| compound | case | functional | remark | impurity segregation energy with respect to the substitutional position in bulk Rh (negative = attractive) [eV] |
|---|---|---|---|---|
| Cr at the fcc Rh Σ5 (310)[001] symmetric tilt GB | substituting on the most compressed Rh site, one solute atom per 0.91 nm² | r²SCAN | this method missed its lab check | -0.09 |
| Ru at the coincidence interface of Rh(111) with Ta-terminated WC-type TaN(0001) | substituting for Rh 3.3 Å from the interface plane, one solute atom per 1.00 nm², matched at 16:13 surface cells, rotated by 13.9°, TaN strained by 1.5% and 1.5% | r²SCAN | not checked against measurements; an idealized interface, with no sites tried inside the TaN | 0.11 |